Computed values

We ran r2SCAN+U+rVV10 on C7H10CoN2O11 (P-1, triclinic) and found that its valence band edge splitting ΔEv between spin channels is 0.11 eV and its energy separation between the spin-up and spin-down conduction band minima is 0.01 eV. We ran r2SCAN+U on Sr3CaCoO6 (R-3c, rhombohedral) and found that its valence band edge splitting ΔEv between spin channels is 0.22 eV and its energy separation between the spin-up and spin-down conduction band minima is 0.08 eV.